formula  space group  system  functional  remark  result
NbZr3O8  Pmm2  neutral O vacancy (site 3 of 6), 24-atom cell  rVV10  doubtful  DOS near E_F (about ±0.4 eV) 0.309 states/eV per atom
ordered W0.75Mo0.25Si2  P2/m  As-for-Si substitution (site 1 of 4), 6.25% As doping  DFT-PBEsol  -  DOS near E_F (about ±0.4 eV) 0.180 states/eV per atom
intermetallic Ti2NbCo8Al  Pmm2  -  DFT-PBEsol  -  DOS near E_F (about ±0.4 eV) 1.370 states/eV per atom; spin polarization near E_F -7.21 %; maximum spin magnetic moment on a single atom 0.201 μB
zirconium aluminum carbide (Zr5Al2C3)  R-3m  -  DFT-PBEsol  doubtful: it relaxed to a cell whose proportions differ from the given one's by over 8%  DOS near E_F (about ±0.4 eV) 0.359 states/eV per atom
hafnium tungsten nitride (HfWN2)  P-6m2  O-for-N substitution, 1 out of 18  DFT-PBE  -  DOS near E_F (about ±0.4 eV) 0.398 states/eV per atom
hafnium copper germanide (Hf3Cu4Ge2)  P-62m  neutral Cu-site vacancy (9-fold site), 27-atom supercell  LAK  -  DOS near E_F (about ±0.4 eV) 0.318 states/eV per atom
Mo3GeSi5  Cm  -  DFT-PBE  -  DOS near E_F (about ±0.4 eV) 0.149 states/eV per atom
Ge5Si2C  P3m1  neutral Ge-site vacancy (site 3 of 5), 32-atom supercell  LAK  -  DOS near E_F (about ±0.4 eV) 0.154 states/eV per atom
barium iron niobate (Ba2FeNbO6)  Amm2  -  r2SCAN+rVV10  not the ground state  DOS near E_F (about ±0.4 eV) 0.104 states/eV per atom; spin polarization near E_F -46.39 %; maximum spin magnetic moment on a single atom 3.800 μB
1T-niobium disulfide  P-3m1  neutral interstitial S, 27-atom supercell at +1% (0001) epitaxial strain  DFT-PBE  -  DOS near E_F (about ±0.4 eV) 0.370 states/eV per atom
LaRu2P2  I4/mmm  -  DFT-PBE  -  DOS near E_F (about ±0.4 eV) 0.501 states/eV per atom
(111) pyrite-type platinum diantimonide surface  Pa-3  film 11.2 angstroms in thickness  DFT-r2SCAN  doubtful: the cells may differ in a second way, such as a distortion that only some of them made, so their differences needn't come from the stated change  DOS near E_F (about ±0.4 eV) 0.371 states/eV per atom
Ti3PdSi4  Pm  Bi substituting for Si (site 4 of 4), 6.25% Bi  DFT-r2SCAN  -  DOS near E_F (about ±0.4 eV) 0.508 states/eV per atom
Rh2As  Fm-3m  Sb substituting for As, 1 in 8  DFT-r2SCAN  -  DOS near E_F (about ±0.4 eV) 0.378 states/eV per atom
SnGeSi4  Cm  In substituting for Si (site 3 of 8), 1 in 24  SCAN  doubtful  DOS near E_F (about ±0.4 eV) 0.100 states/eV per atom
ordered Hf0.5Zr0.5N  R-3m  Pb-for-Zr substitution, 1 out of 7  DFT (LDA)  -  DOS near E_F (about ±0.4 eV) 0.284 states/eV per atom
beta-tungsten carbide  -  -  DFT-r2SCAN  -  DOS near E_F (about ±0.4 eV) 0.499 states/eV per atom; highest zone-center phonon frequency of the computed cell 505.5 1/cm
intermetallic MoPtNi  Imm2  neutral Mo-on-Ni antisite defect, 27-atom supercell  DFT-r2SCAN  -  DOS near E_F (about ±0.4 eV) 0.687 states/eV per atom
SrAl2Si2  P-3m1  -  MS2  -  DOS near E_F (about ±0.4 eV) 0.093 states/eV per atom
scandium aluminum phosphide (ScAl2P3)  P-6m2  C-for-P substitution (next to 6 Al), 1 out of 12  MS2  -  DOS near E_F (about ±0.4 eV) 0.248 states/eV per atom
zirconium ditelluride (ZrTe2)  P-3m1  -  DFT-PBE  -  DOS near E_F (about ±0.4 eV) 0.352 states/eV per atom
Zr2AlN MAX phase  -  -  DFT-PBE  -  DOS near E_F (about ±0.4 eV) 0.384 states/eV per atom
rocksalt zirconium carbide  Fm-3m  Hf-for-Zr substitution, 1 out of 16  DFT (LDA)  -  DOS near E_F (about ±0.4 eV) 0.159 states/eV per atom
niobium germanide (Nb5Ge3)  Fmmm  -  DFT-PBE  -  DOS near E_F (about ±0.4 eV) 0.418 states/eV per atom
barium calcium ruthenium oxide (Ba3CaRu2O9)  P-3m1  neutral Ru-site vacancy, 30-atom supercell  DFT-r2SCAN  -  DOS near E_F (about ±0.4 eV) 0.619 states/eV per atom
lanthanum gold germanide (LaAuGe)  P63mc  Al-for-Ge substitution, 25% Al doping  rSCAN  -  DOS near E_F (about ±0.4 eV) 0.434 states/eV per atom
indium aluminum arsenide (InAl5As6)  P-3m1  -  DFT-PBEsol  -  DOS near E_F (about ±0.4 eV) 0.304 states/eV per atom
ordered Ge2.5Si0.5C  P3m1  As-for-Ge substitution (next to 3 Ge and 1 Si), 1 out of 20  GFN1-xTB (tight binding)  -  DOS near E_F (about ±0.4 eV) 0.117 states/eV per atom
PdNiSi  Cm  -  DFT-PBEsol  -  DOS near E_F (about ±0.4 eV) 0.266 states/eV per atom
intermetallic Fe2Co3  I4/mmm  -  r2SCAN+rVV10  -  DOS near E_F (about ±0.4 eV) 0.447 states/eV per atom; spin polarization near E_F -40.07 %; maximum spin magnetic moment on a single atom 2.956 μB
rhombohedral silver antimony telluride  -  neutral Te-site vacancy, 28-atom supercell  DFT-r2SCAN  -  DOS near E_F (about ±0.4 eV) 0.230 states/eV per atom
molybdenum tantalum sulfide (MoTaS4)  P-6m2  neutral Mo-site vacancy, 24-atom supercell  rev-vdW-DF2  -  DOS near E_F (about ±0.4 eV) 0.690 states/eV per atom